At the harmonic transition-state theory on RPBE//rev-vdW-DF2 level, the reaction Ru(C2H5)Cp(CO)2* → Ru(C2H5)Cp(CO)* + CO* on Ru(0001) precovered with 1.3 (Cp) per nm² (supercell area of 1.59 nm²) (remark: may be too fast, as any rise to the separated fragments isn't counted) shows a 200 °C forward rate constant, log10(k/s⁻¹) of 11.7, a 300 °C forward rate constant, log10(k/s⁻¹) of 11.9, a 400 °C forward rate constant, log10(k/s⁻¹) of 12.0 and a common logarithm of the reaction probability per surface collision from the gas phase at 300 °C, layer blocking not included of -5.5. According to r2SCAN meta-GGA, orthorhombic Ca1 Ge2 Ni1 in Cmcm (after r2SCAN structural relaxation, unit cell with c < a < b) has an a-axis ρ₀λ figure of merit in the constant-mean-free-path approximation of 13.6 ×10⁻¹⁶ Ω m², a b-axis ρ₀λ figure of merit in the constant-mean-free-path approximation of 19.2 ×10⁻¹⁶ Ω m², a ρλ along the c axis at constant λ of 10.4 ×10⁻¹⁶ Ω m² and a constant-mean-free-path ρλ (harmonic mean over the three principal axes) of 13.5 ×10⁻¹⁶ Ω m². At the HSE06 (partly with r2SCAN force constants) + T-matrix and Boltzmann transport level, the point defect As$_{\mathrm{Zn}}$ in rhombohedral Ga1 In1 O4 Zn1 in R3m (ordered model, q = +3, n$_{def}$ = 1×10²⁰ cm⁻³, without phonon-carrier scattering) (remark: the same calculation in r2SCAN missed its lab check on dopants that give free carriers; the real, disordered material conducts heat much less well) shows an average phonon-defect relaxation rate 1/τ at 0.5 THz, mass mismatch only of 0.00010 ns⁻¹, an average phonon-defect relaxation rate 1/τ at 1 THz, mass mismatch only of 0.0018 ns⁻¹, an average phonon-defect relaxation rate 1/τ at 1.5 THz, mass mismatch only of 0.010 ns⁻¹, an average phonon-defect relaxation rate 1/τ at 2 THz, mass mismatch only of 0.044 ns⁻¹, an average phonon-defect relaxation rate 1/τ at 3 THz, mass mismatch only of 0.63 ns⁻¹ and an average phonon-defect relaxation rate 1/τ at 4 THz, mass mismatch only of 2.9 ns⁻¹. According to scalar-relativistic Hartree-Fock, an isolated neutral Si–Ag atom pair (lowest electronic state found, relative to the separated-atom limit) (remark: not checked against measurements) has a two-body interaction energy at 1.8 Å separation of 2.730 eV, a two-body interaction energy at 2 Å separation of 0.668 eV and a two-body interaction energy at 2.2 Å separation of -0.251 eV. At the RPBE ΔSCF on r2SCAN+rVV10 geometries level, a C atom (bonded to 2 H, O and C) of intact adsorbed BuOH on adsorbate-free W(110) (coverage 0.88 × 10¹⁴ cm⁻²) (remark: not checked against measurements) shows a core-level C 1s binding-energy shift (relative to C bonded to 2 H, O and C in gaseous BuOH, after adding the adsorbate-free surface's work function) of -0.68 eV. At the TASK level, a Ge dangling bond (backed by three Ge) near the interface of Al2O3 on Ge(001) (0.5 Å into the Ge from interface 2, the lower (001) face of Ge against Al2O3) (remark: one site in one model; the same calculation in HSE06 failed its lab check on Si and SiC) shows an effective Hubbard correlation energy U of the defect at charge 0 of 0.60 eV. According to HSE06 hybrid DFT, the point defect S$_{\mathrm{i}}$ in diamond-cubic Ge in Fd$\bar{3}$m (in the most stable geometry along its diffusion pathway) (remark: the same calculation in r2SCAN missed its lab check) has an Ω$_{rel}$ at q = 0 of 23.7 Å3. According to LC-ωPBE-D3(BJ)/SMD//B3LYP-D4, the aqueous oxidation of the Si-Si bond of SiH2(OH)-SiH2BH3⁻ (a cluster model of boron-doped silicon) by peracetic acid (3 further explicit waters, etchant at 1 mol/L, an alternative to the lowest path found, one-step oxidation) (remark: this method missed its lab check) has an activation free energy at 25 °C (largest rise from the reactants or any earlier minimum) of 127.5 kJ mol⁻¹. At the HSE06-D3(BJ)//r2SCAN+rVV10 level, the reaction Mo(CO)6 → Mo(CO)5* + CO on α-cristobalite SiO2(101) with 4.9 Cl per nm² (1.63 nm² cell) (remark: r2SCAN+rVV10 missed its lab check on barriers) shows a ΔE‡ (from the adsorbed state) of 1.48 eV and a ΔE‡ relative to the separated reactants of 0.94 eV. According to r2SCAN meta-GGA, Cl trapped at a vacancy of Mo in Mo3Al in Pm-3n (Cl next to 3 Al and 6 Mo) (remark: rough, from a coarse k-mesh) has a relaxation volume of 3.2 Å3. At the rev-vdW-DF2//r2SCAN+rVV10 level, the reaction OH(surface) + 1/2 F2(g) → F(surface) + 1/2 O2(g) + 1/2 H2(g) on restructured hydroxylated hexagonal La$_{2}$O$_{3}$(0001) carrying OH, following ligand exchange of 7.5 OH nm⁻² for F (1.20 nm² supercell) (remark: not checked against measurements) shows a ΔE$_{r}$ averaged over coverage from 0 to this value of -1.07 eV. According to RPBE//rev-vdW-DF2, Ti(CH3CH(CH3)O)3(CH3C(CH3)O) adsorbed on Al-terminated γ-TiAl(110) (remark: the same calculation in rev-vdW-DF2 missed its lab check) has a formation energy relative to Ti(s), CH$_{4}$(g), H$_{2}$O(g) and H$_{2}$(g) of 7.11 eV. According to r2SCAN ΔSCF, Ga$_{\mathrm{In}}$-O$_{\mathrm{i}}$ in c-In$_{2}$O$_{3}$ (charge 0, on the In site with 6 O at 2.13 to 2.23 Å, atom: Ga with 6 O at 1.91 to 2.24 Å, part of the defect) (remark: such values missed their lab check, which had only other elements) has a Ga 2p core-level binding energy shift relative to substitutional Ga on the In site in charge state 0 of -0.09 eV, an initial-state Ga 2p binding-energy shift with respect to the Ga_In defect with charge 0 of -0.08 eV and a final-state screening term in ΔE$_{B}$(Ga 2p) relative to Ga_In(q = 0) of -0.01 eV. At the PBEsol ΔSCF on r2SCAN geometries level, C$_{\mathrm{O}}$-N$_{\mathrm{O}}$ in baddeleyite (ZrO$_{2}$) (charge +1, on the O site with 3 Zr at 2.05 to 2.16 Å, atom: N with 1 C at 1.28 Å and 3 Zr at 2.15 to 2.68 Å, part of the defect) (remark: such values missed their lab check) shows a N 1s core-level binding energy shift relative to substitutional N on the O site in charge state -1 of 2.35 eV. At the r2SCAN + dilute-defect thermodynamics level, the point defect Al$_{\mathrm{Ru}}$ in cubic Al1 Ru1 in Pm$\bar{3}$m (remark: not checked against measurements) shows an effective energy of formation of the defect at low temperature, stoichiometric crystal of 0.95 eV. At the ωB97M-V//ωB97X-D3(BJ) level, gaseous C7H7 (SMILES Cc1[c]cccc1) (remark: not checked against measurements) shows an AIE of 7.83 eV. According to optB88-vdW//r2SCAN+rVV10, the reaction butanal → butanal* (bound by its C and its O) on Cu$_{2}$O(100) with 5.6×10¹⁴ cm⁻² bridging OH (copper native oxide model) (surface cell area 1.43 nm²) (remark: not checked against measurements) has a reaction energy from the separated reactants to the adsorbed products of -0.82 eV. According to HSE06 hybrid DFT, Si$_{\mathrm{C}}$-V$_{\mathrm{C}}$ in cubic diamond (C) (energetically preferred configuration in each charge state) has a relaxation volume for q = -2, E$_{F}$ at the VBM of 3.1 Å3, a relaxation volume ΔV$_{rel}$ of the -2 charge state, Fermi energy at the conduction band edge of 1.4 Å3, a dΔE_f/dε for (001) in-plane biaxial strain (positive in tension), q = -2, ε$_{F}$ = 0 at the VBM of -161 meV/%, a strain derivative of the defect formation energy for uniaxial stress along [110] (tensile strain positive), charge state -2, E$_{F}$ at the VBM, minimum over defect orientations of -248 meV/% and a formation energy change per unit tensile strain under [110] uniaxial stress, highest value over orientations, q = -2, E$_{F}$ at the valence band maximum of 89 meV/%. According to rev-vdW-DF2, TiNI2 adsorbed on N/Ti-terminated TiN(100) (remark: this method missed its lab check) has a formation energy relative to Ti(s), HI(g), NH$_{3}$(g) and H$_{2}$(g) of -4.63 eV. According to ωB97X-D3(BJ), gaseous SiHBrI2⁺ (doublet, rearranged, cation of: bromodiiodosilane) has a Hirshfeld partial charge on silicon of 0.32 e, a Hirshfeld partial charge on hydrogen of 0.00 e, a Hirshfeld partial charge on bromine of 0.07 e, a Hirshfeld atomic charge of each I of 0.30 e, a Hirshfeld spin density on Si of 0.01 and a Hirshfeld spin density on H of 0.00. According to DD-r2SCAN, Sr on Hf's site in monoclinic HfO2 in P21/c (net spin 1 μB at charge -1 and 0 μB at charge -2) (remark: one charge is never the lowest (negative U); the host also self-traps holes; from an extrapolated curve; such barriers missed their lab check, and real ones can be far lower) has a classical hole trapping barrier from configuration-coordinate potential energy curves, defect charge -2 before capture of 0.01 eV and a Marcus hole-capture barrier, q = -2 of 0.00 eV. At the PBEsol + transition-state theory with r2SCAN vibrations level, the point defect V$_{\mathrm{Si}}$ in hexagonal Nb1 Si2 in P6$_{2}$22 (remark: the same calculation in r2SCAN missed its lab check on diffusion in compounds) shows a log10 of the defect diffusivity in the basal plane in cm²/s at 300 °C of -7.2. At the r2SCAN meta-GGA level, wurtzite Al0.67Sc0.33N with Mg on 4.17% of the cation sites and Hf on 4.17% of the cation sites (stress-free, one quasi-random Al28Sc16Hf2Mg2N48 cell) shows a v$_{L}$ along c at constant D of 8.15 km s⁻¹. At the DD-RSH-CAM level, the point defect Ta$_{\mathrm{Hf}}$ in 1T-HfS$_{2}$ (remark: a charge may not be stable; this method missed its lab check on levels) shows a zero-phonon line (ZPL) for hole capture at q = 0 of 1.59 eV, an E$_{rel}$ (h⁺ capture at q = 0) of 0.32 eV, an avg. phonon energy (h⁺ capture at q = 0) of 34 meV, a lower bound on the electron–phonon coupling strength (Huang–Rhys S) for hole capture at defect charge 0 of 9.4, a classical hole capture barrier (q = 0) of 1.24 eV and a PL band maximum ħω_max for radiative capture of a VBM hole in charge state 0 of 1.27 eV.